Task: estimate the r²SCAN+rVV10 result for BaLa2O4 [Fd-3m].
Answer: volume 20 Å³ per atom

Task: estimate the r2SCAN result for Zr4O [R-3].
Answer: volume 19 Å³ per atom

Q: What does r²SCAN+rVV10 give for Cs2NaSbCl6 double perovskite [Fm-3m]?
A: The volume is 30 Å³ per atom.

Q: What does r2SCAN give for BaMg2Al2N4 [P4/m]?
A: The volume is 13 Å³ per atom.

Task: estimate the r2SCAN result for GaGeVO5 [Pnma].
Answer: volume 12 Å³ per atom

Q: What does r2SCAN give for Pd2CuAg [P4/mmm]?
A: The volume is 15 Å³ per atom.

Q: What does r²SCAN+rVV10 give for Cs2Pt2In [C2/m]?
A: The volume is 44 Å³ per atom.

Q: What does r2SCAN give for GaAl12 [R-3]?
A: The volume is 16 Å³ per atom.